Simulation summary

hafnium telluride Hf₂Te (C2/m, No. 12) | DFT (PBEsol) | mass density: 11.58 g/cm^3 | energy above the convex hull of competing phases: -6 meV per atom | density of states at the Fermi level: 0.74 per eV per atom
AsTeSe₃ (P2₁/m, No. 11), (113)-oriented surface | r²SCAN+rVV10 | E_surf: 0.08 J m-2